Calculated properties

formula & symmetry & system & method & remark & result \\
\hline
3C-SiC & No. 216 & carbon-site chlorine, net spin 1 μB at charge +2 and 0 μB at charge +1 & r²SCAN & such barriers missed their lab check, and real ones can be far lower & classical electron trapping barrier from configuration-coordinate potential energy curves, defect charge +2 before capture 0.21 eV; E_b (Marcus), electron capture, q = +2 0.19 eV \\
cubic In₂O₃ & - & oxygen-site nitrogen, net spin 0 μB at charge +5 and 1 μB at charge +4 & HISS & it has rearranged away from the named sites; an unsure charge correction; the same atoms are lower as another defect; the host also self-traps holes; such barriers missed their lab check, and real ones can be far lower & classical hole trapping barrier from configuration-coordinate potential energy curves, defect charge +4 before capture 0.17 eV; hole capture barrier from Marcus theory (initial charge state +4) 0.16 eV \\
beta-Si₃N₄ & - & tantalum interstitial, net spin 3 μB at charge +2 and 2 μB at charge +1 & HSE & from an extrapolated curve; such barriers missed their lab check, and real ones can be far lower & classical electron trapping barrier from configuration-coordinate potential energy curves, defect charge +2 before capture 2.19 eV \\
wurtzite GaN & - & complex formed by gallium-site calcium and gallium-site silicon, net spin 1 μB at charge +1 and 0 μB at charge 0 & HISS & such barriers missed their lab check, and real ones can be far lower & classical hole trapping barrier from configuration-coordinate potential energy curves, defect charge 0 before capture 0.01 eV; hole capture barrier from Marcus theory (initial charge state 0) 0.01 eV \\
ordered Hf₀.₅Zr₀.₅O₂ & No. 7 & oxygen-site nitrogen, on the O site with 2 Hf + 2 Zr neighbours at a mean 2.19 Å, and after taking an electron on the O site with 2 Hf + 2 Zr neighbours at a mean 2.19 Å, net spin 0 μB at charge +5 and 1 μB at charge +4, in a metastable form at charge +4 & r²SCAN & it has rearranged away from the named sites; one charge is never the lowest (negative U); an unsure charge correction; the carrier changes its orbital on the way; one vibration describes it poorly; a lower structure may be missing; from an extrapolated curve; such barriers missed their lab check, and real ones can be far lower & classical electron trapping barrier from configuration-coordinate potential energy curves, defect charge +5 before capture 0.01 eV \\
m-HfO₂ & - & complex formed by hafnium-site titanium and a nitrogen interstitial, net spin 0 μB at charge +1 and 1 μB at charge 0, in a metastable form at charge 0 & r²SCAN & one charge is never the lowest (negative U); the host also self-traps holes; such barriers missed their lab check, and real ones can be far lower & classical hole trapping barrier from configuration-coordinate potential energy curves, defect charge 0 before capture 1.62 eV; hole capture barrier from Marcus theory (initial charge state 0) 1.52 eV \\
wurtzite AlN & No. 186 & aluminum-site arsenic, net spin 1 μB at charge -1 and 0 μB at charge -2 & DD-r2SCAN & one charge is never the lowest (negative U); such barriers missed their lab check, and real ones can be far lower & classical electron trapping barrier from configuration-coordinate potential energy curves, defect charge -1 before capture 0.07 eV; E_b (Marcus), electron capture, q = -1 0.09 eV \\
monoclinic Ga₂O₃ & - & gallium-site molybdenum, on the Ga site with 6 O neighbours at a mean 2.00 Å, net spin 1 μB at charge +2 and 2 μB at charge +1 & DD-r2SCAN & the carrier changes its orbital on the way; the host also self-traps holes; such barriers missed their lab check, and real ones can be far lower & classical hole trapping barrier from configuration-coordinate potential energy curves, defect charge +1 before capture 0.58 eV; hole capture barrier from Marcus theory (initial charge state +1) 0.48 eV \\